Computed values

formula  space group  theory  result
In2MgBa5  I4/mcm  r2SCAN meta-GGA  volume per atom 48 Å3/atom
Y4Pd3Au  Pmm2  r2SCAN meta-GGA  N(EF) 0.62 per eV per atom